DFT results

The (110) surface of Co2BeAl (Fm-3m) (no spin) was studied in DFT (r2SCAN), where its surface formation energy equals 2.8 J/m^2.
the (001) triclinic W<sub>24</sub>AsN<sub>47</sub> surface (P1) was studied in DFT (r2SCAN) (remark: may be polar), where its surface formation energy equals 1.5 J/m^2.
The (21-31) surface of Zr3Os3SiP2 (P-62m) was studied in DFT (r2SCAN), where its surface formation energy equals 2.2 J/m^2.
Within DFT (r2SCAN), the (140) orthorhombic Cu<sub>11</sub>Sb<sub>3</sub> surface (Amm2) is found to have a surface formation energy of 0.7 J/m^2.
The (001) surface of NaLa2Al3Hf2O12 (I41/acd) was studied in DFT (r2SCAN), where its surface formation energy equals 1.4 J/m^2.
The (10-14) surface of BaW3N6 (P63/mcm) was studied in r²SCAN+rVV10, where its surface formation energy equals 0.7 J/m^2.
the (010) orthorhombic GaLa<sub>2</sub>Se surface (Cmcm) was studied in DFT (r2SCAN), where its surface formation energy equals 0.6 J/m^2.
Within r²SCAN+rVV10, the (01-11) facet of trigonal Tl<sub>2</sub>WO<sub>4</sub> (thallium(I) tungstate) (P-3m1) (remark: perhaps lowered by a distortion) is found to have a surface formation energy of 0.3 J/m^2.
Within DFT (r2SCAN), the (210) orthorhombic CoZrGe surface (Pnma) is found to have a surface formation energy of 1.9 J/m^2.
the (001) triclinic Hg<sub>3</sub>As<sub>4</sub>O<sub>12</sub>I<sub>2</sub> surface (P-1) was studied in r²SCAN+rVV10, where its surface formation energy equals 0.1 J/m^2.
Within DFT (r2SCAN), the (010) surface of KTiO2(OH)·H2O (P1) is found to have a surface formation energy of 0.3 J/m^2.
The (110) facet of tetragonal ThSiO<sub>4</sub> (thorium orthosilicate) (I4<sub>1</sub>/a) was studied in DFT (r2SCAN), where its surface formation energy equals 1.2 J/m^2.
the (110) monoclinic Sn<sub>8</sub>TlLi<sub>6</sub>Br<sub>24</sub> surface (C2) was studied in DFT (r2SCAN) (remark: perhaps lowered by a distortion), where its surface formation energy equals 0.1 J/m^2.
the (111) tetragonal Al<sub>4</sub>Au<sub>8</sub>Ca surface (I4/mmm) was studied in DFT (r2SCAN), where its surface formation energy equals 1.0 J/m^2.
the (111) cubic AlGa<sub>6</sub>As<sub>4</sub>Te<sub>4</sub> surface (F-43m) was studied in r²SCAN+rVV10, where its surface formation energy equals 0.6 J/m^2.
Within DFT (r2SCAN), the (100) surface of MgAl2SiP4 (Pmn21) is found to have a surface formation energy of 0.9 J/m^2.
Within DFT (r2SCAN), the (013) surface of HfTiSi4 (Amm2) is found to have a surface formation energy of 1.7 J/m^2.
Within DFT (r2SCAN), the (001) monoclinic Ir<sub>2</sub>Ru<sub>2</sub>V surface (C2/c) is found to have a surface formation energy of 2.6 J/m^2.
the (001) tetragonal SrLi<sub>8</sub> surface (I4/mmm) was studied in DFT (r2SCAN), where its surface formation energy equals 0.4 J/m^2.
the (110) tetragonal Bi<sub>8</sub>Ag<sub>7</sub>RbF<sub>32</sub> surface (P4/mmm) was studied in DFT (r2SCAN), where its surface formation energy equals 0.7 J/m^2.
Within DFT (r2SCAN), the (10-4) monoclinic Ti<sub>3</sub>BN surface (P2<sub>1</sub>/m) is found to have a surface formation energy of 2.6 J/m^2.
Within DFT (r2SCAN), the (310) monoclinic Pt<sub>2</sub>Pd<sub>5</sub>Fe<sub>2</sub> surface (Cm) is found to have a surface formation energy of 1.6 J/m^2.
the (001) orthorhombic Ir<sub>2</sub>AlO<sub>6</sub> surface (Pbcn) was studied in DFT (r2SCAN), where its surface formation energy equals 1.8 J/m^2.
The (111) surface of Pd3AuN (Pm-3m) was studied in DFT (r2SCAN), where its surface formation energy equals 1.4 J/m^2.
the (12-30) hexagonal TbS<sub>3</sub>H<sub>3</sub> surface (P6<sub>3</sub>/m) was studied in DFT (r2SCAN), where its surface formation energy equals 0.1 J/m^2.
The (10-10) surface of MoBe2 (P63/mmc) was studied in DFT (r2SCAN), where its surface formation energy equals 3.2 J/m^2.
the (010) orthorhombic ordered AlSb<sub>0.5</sub>As<sub>0.5</sub> surface (Pmn2<sub>1</sub>) was studied in DFT (r2SCAN), where its surface formation energy equals 0.7 J/m^2.
Within DFT (r2SCAN), the (100) surface of Sr10Ca2Ga4Al10O32Te (I-4) (remark: perhaps lowered by a distortion) is found to have a surface formation energy of 1.4 J/m^2.
the (301) tetragonal TiTl<sub>4</sub>O<sub>4</sub> surface (I-4) was studied in r²SCAN+rVV10, where its surface formation energy equals 0.3 J/m^2.
The (001) surface of Pd5AgAu3In (P4/nmm) was studied in DFT (r2SCAN), where its surface formation energy equals 1.1 J/m^2.
Within DFT (r2SCAN), the (310) orthorhombic AuIr<sub>18</sub>Ni<sub>8</sub> surface (Immm) (spin polarisation off) is found to have a surface formation energy of 2.6 J/m^2.
the (110) tetragonal Be<sub>3</sub>ZnO<sub>4</sub> surface (I-42m) was studied in DFT (r2SCAN), where its surface formation energy equals 1.3 J/m^2.